We ran PBEsol on r2SCAN+rVV10 geometries on perovskite-phase BaTiO₃ with Bi occupying 4 of the Ba sites and Sc occupying 4 of the Ti sites in 8 formula units (monoclinic Cc, single special quasirandom structure at zero stress, pseudocubic axes a ≤ b ≤ c) (remark: not checked against measurements) and found that its mean Born effective charge of Ba along a is 2.93 e, its mean Born effective charge of Ba along b is 2.93 e, its mean Born effective charge of Ba along c is 2.85 e, its mean Born effective charge of Bi along a is 4.67 e, its mean Born effective charge of Bi along b is 4.67 e and its mean Born effective charge of Bi along c is 3.42 e.
When perovskite-phase BaTiO₃ with Ta occupying 1 of the Ti sites and N occupying 1 of the O sites in 8 formula units (lowest-energy configuration found, zero stress, space group Cm, pseudocubic axes with a ≤ b ≤ c) is calculated with PBEsol on r2SCAN+rVV10 geometries (remark: not checked against measurements), the mean Born effective charge of Ba along a is 2.80 e, the mean Born effective charge of Ba along b is 2.80 e, the mean Born effective charge of Ba along c is 2.78 e, the mean Born effective charge of Ti along a is 6.26 e, the mean Born effective charge of Ti along b is 6.26 e and the mean Born effective charge of Ti along c is 6.03 e.